Calculated properties

crystal & space group & system & method & result \\
\hline
Al₂MoZr₃N₂ (112̄0) surface & P3m1 & film thickness 4.8 Å & PBEsol & computed energy band gap 0.0 eV \\
InAu₄P₁₀ & R3m & neutral Au vacancy (VAu) (3-fold site), supercell size: 30 atoms, reference: pure elements & r2SCAN & ΔEf 1.6 eV \\